According to r2SCAN, Mg2CdSnS4 (space group R3m) (on the lattice of Mg2CdZnS4) has a mean nearest-neighbor separation of 2.587 angstrom and an average Sn-site bond length (6 nearest neighbors) of 2.767 angstrom. At the HSE06 level, MgPb3Se3Te (space group R3m) (on the lattice of CdPb3Se3Te) shows a mean nearest-neighbor separation of 2.704 angstrom and an average Mg-site bond length (3 nearest neighbors) of 2.579 angstrom. According to r2SCAN, ordered Ge0.5Si0.5C (space group R3m) (+2.4% shear strain between [1-100] and [0001]) has a mean nearest-neighbor separation of 1.771 angstrom, a shortest Si nearest-neighbour distance of 1.924 angstrom and a distance from silicon to the furthest atom in its first coordination sphere of 1.937 angstrom. According to PBEsol, MgSnO3 (space group Pnma) (on the lattice of CdSnO3) has a mean nearest-neighbor separation of 2.103 angstrom and an average Mg-site bond length (8 nearest neighbors) of 2.479 angstrom. At the r2SCAN level, YZr2N3 (space group I4/mmm) (+1% biaxial strain in the (001) plane, other dimensions held) shows a mean nearest-neighbor separation of 2.287 angstrom, a shortest Y nearest-neighbour distance of 2.365 angstrom and a distance from yttrium to the furthest atom in its first coordination sphere of 2.402 angstrom. According to r2SCAN, Pd3CuNi2In6 (space group R-3) (on the lattice of Pd3CuAu2In6) has a mean nearest-neighbor separation of 2.681 angstrom and an average Ni-site bond length (8 nearest neighbors) of 2.717 angstrom. At the r2SCAN level, ZnGa4P4S (space group R3m) (+1.5% biaxial strain in the (11-20) plane, other dimensions held) shows a mean nearest-neighbor separation of 2.358 angstrom, a shortest S nearest-neighbour distance of 2.340 angstrom and a distance from sulfur to the furthest atom in its first coordination sphere of 2.423 angstrom. At the r2SCAN level, MgNiZn (space group Imma) (on the lattice of MgIrZn) shows a mean nearest-neighbor separation of 2.626 angstrom and an average Ni-site bond length (12 nearest neighbors) of 2.774 angstrom. At the HSE06 level, CaAg2Se2 (space group I4/mmm) (on the lattice of SrAg2Se2) shows a mean nearest-neighbor separation of 2.909 angstrom and an average Ca-site bond length (8 nearest neighbors) of 3.318 angstrom. According to r2SCAN, Cd4PbSTe4 (space group R3m) (on the lattice of Cd4HgSTe4) has a mean nearest-neighbor separation of 2.730 angstrom and an average Pb-site bond length (4 nearest neighbors) of 3.064 angstrom. According to r2SCAN, ordered Ti0.5Hf0.5Ga3 (space group P4/mmm) (on the lattice of ScHfGa6) has a mean nearest-neighbor separation of 2.841 angstrom and an average Ti-site bond length (12 nearest neighbors) of 2.845 angstrom. According to r2SCAN, B-V2O5 (+4.5% shear strain between [001] and [010]) has a mean nearest-neighbor separation of 1.688 angstrom, a shortest O nearest-neighbour distance of 1.610 angstrom and a distance from oxygen to the furthest atom in its first coordination sphere of 1.800 angstrom. According to r2SCAN, zincblende MgTe (+2.4% uniaxial strain along [001], other dimensions held) has a mean nearest-neighbor separation of 2.821 angstrom, a shortest Te nearest-neighbour distance of 2.821 angstrom and a distance from tellurium to the furthest atom in its first coordination sphere of 2.821 angstrom. According to r2SCAN, FrScSe2 (space group R-3m) (on the lattice of FrLuSe2) has a mean nearest-neighbor separation of 3.030 angstrom and an average Sc-site bond length (6 nearest neighbors) of 2.805 angstrom. According to r2SCAN, ordered HgS0.75Se0.25 (space group I4/mmm) (on the lattice of Cd4S3Se) has a mean nearest-neighbor separation of 2.730 angstrom and an average Hg-site bond length (6 nearest neighbors) of 2.757 angstrom. At the r2SCAN level, ZrWNb2 (space group Fm-3m) (on the lattice of ZrWMo2) shows a mean nearest-neighbor separation of 2.796 angstrom and an average Nb-site bond length (8 nearest neighbors) of 2.796 angstrom.